When the reaction O-Mg(C5H5)* + H2 → O-MgH* + CpH (co-reactant's ligand exchange; following O-H* + MgCp2 → O-Mg(C5H5)* + CpH; the grafted Mg is bonded to one O and one OH of the surface) on (101) surface of α-cristobalite SiO₂ with 4.9 Q³ silanols per nm² (1.63 nm² surface cell) is calculated with transition-state theory on RPBE//r2SCAN+rVV10 (remark: r2SCAN+rVV10 missed its lab check on barriers), the log10(r/s⁻¹) per free site from the gas at 1 Torr and 100 °C is -11.8, the log10(r/s⁻¹) per free site from the gas at 1 Torr and 200 °C is -8.5, the log10(r/s⁻¹) per free site from the gas at 1 Torr and 300 °C is -6.4 and the log10(r/s⁻¹) per free site from the gas at 1 Torr and 400 °C is -4.9.